DFT results

Crystal, Space group, Functional, Remark, Formation enthalpy [eV per atom]
BeLa3LuS7, P63, DFT-r2SCAN, -, -2.19
Zr2TaTe6, "C2/m, No. 12", rev-vdW-DF2, -, -0.69
Ti5V7, "P-3m1, No. 164", DFT-HSE06, doubtful: it includes the strain energy of another functional's geometry, 0.16
RaGaAs, "P3m1, No. 156", DFT-HSE06, -, -0.70
Ni4Al, "Imma, No. 74", DFT (LDA), doubtful: it includes the strain energy of another functional's geometry, -0.31
Zr6RuSe2, "P-62m, No. 189", DFT (LDA), -, -0.80
GaAlIn4P3Sb3, "Pmm2, No. 25", PET-MAD-S 1.6 (machine-learned potential), -, -0.31
Fe4As4Te3Se, "P1, No. 1", DFT-PBEsol, -, -0.36
SrAl4Ga2, "Pmm2, No. 25", DFT-r2SCAN, -, -0.18
MoWSi3C5, "Cm, No. 8", DFT-r2SCAN, -, 0.27
HfTiMoCu, P4mm, DFT-r2SCAN, -, -0.12
CoCuCr2O8, C2/m, BEEF-vdW, doubtful: it includes the strain energy of another functional's geometry, -1.42